Calculated properties

At the PBEsol level, MnMo7 (P4/mmm) ((100) plane strained biaxially by +1.6%, remaining dimensions unchanged) shows a density of states within about 0.2 eV of the Fermi level of 0.848 states/eV per atom, a spin polarisation near the Fermi level of 32.55 %, a largest spin moment on one atom of 2.137 μB and a mean in-plane stress, positive in tension of 8.435 GPa.